compound, symmetry, case, functional, remark, result
tetragonal FeNiCu₂, I4̄m2, on the lattice of FePtCu2, HSE06, -, density of states within about 0.2 eV of the Fermi level 0.226 states/eV per atom; spin polarisation near the Fermi level 4.13 %; largest spin moment on one atom 3.469 μB
Y2Co4Si3P, P4mm, -, HSE06, -, density of states within about 0.2 eV of the Fermi level 0.233 states/eV per atom; spin polarisation near the Fermi level 19.23 %; largest spin moment on one atom 0.852 μB
rhombohedral Ir₃Co₄, R3m, "+2% uniaxial strain along [1-100], other dimensions held", PBEsol, -, "density of states within about 0.2 eV of the Fermi level 1.204 states/eV per atom; spin polarisation near the Fermi level -29.30 %; largest spin moment on one atom 1.795 μB; energy relative to the unstrained cell 8.334 meV/atom; uniaxial stress, positive in tension 10.59 GPa"
tetragonal Ti₅MoCo₄, P4/mmm, "+2.25% biaxial strain in the (001) plane, other dimensions held", r2SCAN, -, "density of states within about 0.2 eV of the Fermi level 0.997 states/eV per atom; energy relative to the unstrained cell 16.56 meV/atom; mean in-plane stress, positive in tension 9.159 GPa"
tetragonal Co₄Cu, I4/m, -, r2SCAN, -, density of states within about 0.2 eV of the Fermi level 0.788 states/eV per atom; spin polarisation near the Fermi level -67.55 %; largest spin moment on one atom 1.880 μB
anti-CdI2-type Ti₂O, -, +1% uniaxial strain along [0001], revTPSS, -, density of states within about 0.2 eV of the Fermi level 0.364 states/eV per atom; mean Fermi velocity 3.906 10⁵ m/s
cubic TaPt₂, Fd3̄m, -, revTPSS, -, density of states within about 0.2 eV of the Fermi level 0.961 states/eV per atom
orthorhombic Ru₃NiAl₄, Cmmm, +1.6% uniaxial strain along [001], r2SCAN, -, "density of states within about 0.2 eV of the Fermi level 0.478 states/eV per atom; energy relative to the unstrained cell 2.582 meV/atom; uniaxial stress, positive in tension 3.977 GPa"
ScRu2Sb2, I4/mmm, -, LDA (VWN), -, density of states within about 0.2 eV of the Fermi level 0.570 states/eV per atom
antiperovskite Sc₃InN, Pm3̄m, -, HSE06, -, density of states within about 0.2 eV of the Fermi level 0.402 states/eV per atom; shear modulus (Hill average) 92.40 GPa; Young's modulus (Hill average) 218.6 GPa; elastic constant C11 230.1 GPa; elastic constant C12 57.09 GPa; elastic constant C44 96.55 GPa
TiSn2Se6, R-3, on the lattice of TiSn2S6, r2SCAN+rVV10, -, density of states within about 0.2 eV of the Fermi level 0.199 states/eV per atom
cubic ZrNbF₆, Fm3̄m, -, r2SCAN, "doubtful: a missing or small moment may come from starting with too little spin, or none", density of states within about 0.2 eV of the Fermi level 1.148 states/eV per atom